compound & space group & system & method & result \\
\hline
monoclinic RuRhAl2 intermetallic & Pm, no. 6 & - & r2SCAN & density of states within about 0.4 eV of the Fermi energy 0.309 states/eV per atom \\
orthorhombic GePdPtSi & Pmn21, no. 31 & on the lattice of PdNiGeSi & PBE & density of states within about 0.2 eV of the Fermi energy 0.234 states/eV per atom \\
trigonal NbS4Te4W3 & P3m1, no. 156 & - & PBE+D3(BJ) & cell volume per atom 20.7 Å3/atom \\
ScTaFe2 & Fm-3m & on the lattice of TiTaFe2 & PBEsol & bulk elastic modulus 246 GPa \\